Computed values

formula  space group  system  method  remark  result
Ni2PtF8  C2/m  (110) surface, 10.8 Å film  HSE06  not the ground state  surface energy 0.9 J/m2
ZrV2SnSe8  C2  -  vdW-DF-cx  -  density of states within about 0.4 eV of the Fermi level 0.542 states/eV per atom; spin polarisation near the Fermi level 59.64 %; largest spin moment on one atom 1.229 μB
BaPtZn<sub>3</sub>  I4mm, No. 107  V<sub>Zn</sub><sup>0</sup> (4-fold site), 25-atom simulation cell  r2SCAN+SOC  -  density of states within about 0.4 eV of the Fermi level 0.462 states/eV per atom
TaCo<sub>2</sub>NiSi<sub>5</sub>(11-20)  P3m1, No. 156  film 7.6 angstroms in thickness  r²SCAN  -  work function 4.8 eV
V<sub>4</sub>AlSe<sub>8</sub>  F-43m, No. 216  -  PBEsol  -  density of states within about 0.4 eV of the Fermi level 0.443 states/eV per atom; spin polarisation near the Fermi level -2.89 %; shear modulus (Hill average) 42.44 GPa; Young's modulus (Hill average) 106.9 GPa; elastic constant C11 118.5 GPa; elastic constant C12 51.67 GPa
Ni<sub>3</sub>Au<sub>2</sub>CuSn<sub>6</sub>(10-10)  P-31m, No. 162  film 18.3 angstroms in thickness  HSE06  doubtful: it includes the strain energy of another functional's geometry  surface energy 1.1 J/m2
Sr<sub>3</sub>IrO<sub>6</sub>  P2<sub>1</sub>/c, No. 14  V<sub>O</sub><sup>0</sup> (site 3 of 3), pure-element reservoirs, 40-atom supercell  r²SCAN  not the ground state  formation energy 3.2 eV
Zr<sub>3</sub>Pt<sub>2</sub>PdZn<sub>3</sub>  P31m, No. 157  N<sub>i</sub><sup>0</sup>, 27-atom simulation cell  HSE06  -  density of states within about 0.4 eV of the Fermi level 0.470 states/eV per atom